Computed values

| Compound | Case | Functional | Remark | Result |
|---|---|---|---|---|
| Y,Ti-codoped polar orthorhombic (Pca2_1) ZrO2 with Y on 6.25% and Ti on 3.12% of the cation sites and compensating vacancies on 1.56% of the O sites | zero pressure, one Zr29Y2TiO63 SQS | LDA | not checked against measurements | mean optical permittivity 5.45 |
| Pb-site K dopant at a head-to-tail 90° domain wall on the (101) plane of tetragonal PbTiO3 | net defect charge -1, site x = 0, y = 0, z = 0 in the nonpolar parent's cell, 89 Å² of domain boundary per defect | PBEsol on r2SCAN+rVV10 geometries | not checked against measurements; a lower bound | barrier for the same area of wall without the defect 0.047 eV |
| gaseous BH2(vinyl) | name: vinylborane | ωB97M-V//ωB97X-D3(BJ) | - | C 2p share of the orbital emptied by vertical ionization 90 %; B 2p share of the orbital emptied by vertical ionization 5 %; share of the orbital emptied by vertical ionization that lies outside the free atoms' occupied shells 5 %; root-mean-square radius of the orbital emptied by vertical ionization 1.3 Å |
| antipolar orthorhombic (Pbca) Hf0.5Zr0.5O2 with Mg on 3.12% of the cation sites and compensating vacancies on 1.56% of the O sites | clamped to the polar phase's (001) plane at -3% biaxial strain, in its own lowest orientation, one quasi-random Zr16Hf15MgO63 cell | PBEsol | not checked against measurements | calculated band gap (counting any defect levels) 3.86 eV |
| amorphous In2O3 | O atom (neighbours In at 2.15 Å (which has 5 O), In at 2.16 Å (6 O), In at 2.31 Å (6 O), In at 2.37 Å (5 O); 2.53 Å from the defect) at interstitial H (charge -1; as H on metal; nearest metals In at 1.9 Å, In at 2.0 Å, In at 2.9 Å, In at 3.0 Å and In at 3.2 Å) | r2SCAN ΔSCF | not checked against measurements; a learned potential made the glass; usually not the lowest form at this charge; without the cell's charged background, about 0.2 eV higher per unit of positive charge | core-level O 1s binding-energy shift (relative to its element's mean in the defect-free film) -0.58 eV |
| monoclinic hafnium(IV) oxide | O-site F (FO), lowest formation energy configuration for each q | DD-r2SCAN | not checked against measurements | transition level above valence band (0/-1) 6.21 eV; pressure coefficient of the transition level's height above the valence band (0/-1) 18 meV/GPa; pressure coefficient of the transition level's depth below the conduction band (0/-1) -10 meV/GPa |
| an adlayer of CH on Co(0001) | 0.85 nm² cell | RPBE//rev-vdW-DF2 | not checked against measurements | mean formation energy per adsorbate (18.8 per nm², against CH4(g) and H2(g)) 1.99 eV |
| heterostructure of monolayer WS2 on polar monolayer CuGaP2Se6 | 2×2 WS2 overlayer on the face opposite Cu of a 1×1 polar layer strained to match it, polarization directed away from the overlayer | r2SCAN+rVV10 | not checked against measurements | valence band maximum relative to the vacuum above (at 0.07 of the way from Γ to M in the supercell's folded zone) -5.919 eV; share of the valence band maximum on layer 1 from the bottom 7 %; share of the valence band maximum on layer 2 from the bottom 93 %; conduction band minimum relative to the vacuum above (at Γ in the supercell's folded zone) -4.758 eV; share of the conduction band minimum on layer 1 from the bottom 97 %; share of the conduction band minimum on layer 2 from the bottom 3 % |